Calculated properties

Within PET-OMat-S (machine-learned potential), EuGeN2 (P3m1) (+2% biaxial strain in the (0001) plane) is found to have an average volume per atom of 16.5 A^3/atom.
Within GGA-PBEsol, L10 MnGa (P4/mmm) is found to have a lattice parameter a of 2.672 Å, a unit-cell parameter c of 3.577 Å, a density of 8.103 g/cc and a mean NN distance of 2.602 Å.